DFT results

gold, uniaxial strain ε = +1% along [110] by EAM (force field) → strain energy 0.457 meV/atom, uniaxial stress (tension positive) 0.796 GPa
cesium hexafluorotitanate (space group P-3m1, #164), using the Cs2HfF6 cell parameters by revPBE0+SOC → theoretical energy band gap 8.03 eV
ordered Hg0.75Zn0.25Se0.5Te0.5 (space group Pmm2, #25) by DFT-r2SCAN (remark: without LO-TO splitting) → maximum zone-center phonon frequency (no LO-TO splitting) 179 cm-1
TaWMo4 (space group Cmmm, #65), under biaxial strain of -3% in the (010) plane by DFT-r2SCAN → atomic volume 15.4 Å^3/atom